Computed values

- pristine Mo(110), C atom (bonded to H and 2 C, and to 2 Mo of the surface) of intact adsorbed CoCp2, adsorbed at an areal density of 0.89/nm²: PBEsol ΔSCF on r2SCAN+rVV10 geometries (remark: its lab check passed, but had no case like this; partly dissociated, with a bond stretched by over 18%) C 1s core-level binding energy relative to EF (calibrated against one experimental peak) 284.27 eV
- hydroxyl-covered (0001) face of alpha-Al2O3 bearing 15.3 bridged OH groups per square nanometre, C atom (bonded to 3 H and C; one of 2 alike) of intact adsorbed ZnEt2, adsorbed at an areal density of 0.73/nm²: r2SCAN ΔSCF on r2SCAN+rVV10 geometries (remark: its lab check passed, but had no case like this) C 1s core-electron binding energy (CEBE) from the adsorbate-free substrate's vacuum level on a scale anchored to one measured line 288.90 eV
- SiO2 (amorphous, 4.1 surface OH per nm²), C atom (in C16H41HfN4; bonded to 2 H, N and C; C-N 1.45 Å, C-C 1.52 Å; one of 5 alike) of reacted Hf(NEt2)4 (turned into C16H41HfN4 (with H from the slab, on O)), adsorbed at an areal density of 0.34/nm²: r2SCAN ΔSCF on r2SCAN+rVV10 geometries (remark: its lab check passed, but had no case like this; one small patch, and a learned potential made the glass; the surface is metastable, as it has a lower form; other products may be lower) C 1s core-electron binding energy (CEBE) from the adsorbate-free substrate's vacuum level on a scale anchored to one measured line 290.61 eV
- gaseous pentaethoxoniobium (Nb(OEt)5), C atom (bonded to 2 H, O and C; one of 5 alike), isolated gas-phase molecule: r2SCAN ΔSCF on r2SCAN+rVV10 geometries (remark: its lab check passed, but lacked some of these elements) C 1s core-electron binding energy (CEBE) relative to vacuum after calibration to a single measured line 291.63 eV, C 1s chemical shift referenced to the carbon atom bonded to 4 H in the free CH4 molecule 0.79 eV, initial-state component of the C 1s binding energy shift with respect to C coordinated by 4 H atoms in gaseous CH4 1.80 eV, final-state term of ΔBE(C 1s) vs. gas-phase CH4 (reference C bonded to 4 H) -1.01 eV
- gaseous tert-butanol (tBuOH), C atom (bonded to O and 3 C), isolated gas-phase molecule: PBEsol ΔSCF on r2SCAN+rVV10 geometries C 1s core-electron binding energy (CEBE) relative to vacuum after calibration to a single measured line 292.31 eV, C 1s chemical shift referenced to the carbon atom bonded to 4 H in the free CH4 molecule 1.47 eV
- gaseous phenol, C atom (bonded to H and 2 C; the 3rd highest in binding energy of 3 such), isolated molecule: HSE06 ΔSCF on r2SCAN+rVV10 geometries C 1s core-electron binding energy (CEBE) relative to vacuum after calibration to a single measured line 290.10 eV, C 1s chemical shift referenced to the carbon atom bonded to 4 H in the free CH4 molecule -0.74 eV
- Si(100)-(2×1), with one H on each dimer atom, C atom (in C11H21O2; bonded to H, O and 2 C) of reacted 2,2,6,6-tetramethyl-3,5-heptanedione (enol) (turned into C11H21O2 (with H from the slab, on Si)), coverage 0.42 per nm²: HSE06 ΔSCF on r2SCAN+rVV10 geometries (remark: its lab check passed, but had no case like this; other products may be lower) C 1s core-electron binding energy (CEBE) from the adsorbate-free substrate's vacuum level on a scale anchored to one measured line 290.86 eV
- H-terminated 4H-SiC(0001) (one H per surface Si), C atom (in CHF2; bonded to H and 2 F, and to Si of the surface) of reacted CF2 (turned into CHF2 (with H from the slab, on Si)), adsorbed at an areal density of 1.02/nm²: r2SCAN ΔSCF on r2SCAN+rVV10 geometries (remark: other products may be lower) C 1s core-electron binding energy (CEBE) from the adsorbate-free substrate's vacuum level on a scale anchored to one measured line 293.44 eV, ΔBE(C 1s) vs. the substrate peak 5.47 eV, initial-state component of the C 1s binding energy shift with respect to the substrate line 3.96 eV, C 1s XPS shift due to final-state effects, measured from the substrate's own peak 1.51 eV